First-principles data

crystal & system & functional & remark & result \\
\hline
near-interface Si vacancy, HfO$_2$/SiO$_2$ on (001) Si$_{0.75}$Ge$_{0.25}$ strained to the Si lattice & site 3.1 Å inside Si$_{0.75}$Ge$_{0.25}$ from interface 4, where the lower (001) face of Si$_{0.75}$Ge$_{0.25}$ meets SiO$_2$, with 2 Ge and 2 Si nearest neighbours & hybrid DFT (HSE06) & one site in one model; this method missed its lab check & one third of the trace of the 29Si hyperfine tensor A, atom with the most spin, charge state -1 -377.7 MHz \\
α-cristobalite SiO$_2$(101) with a single-silanol density of 4.9 nm⁻² & band of the antisymmetric N-C stretch of CH2 bonded to C and N (mixed with the skeletal bend at CH2 bonded to two C; one mode per cell) at the reacting site after the step O-H* + SiMe3(NC4H8) → O-SiMe2(NC4H8)* + CH4, computational cell 1.6 nm² in area & rev-vdW-DF2 & such values missed their lab check in r2SCAN+rVV10; the product may have lower forms & band position (harmonic approximation) 1055 cm^-1 \\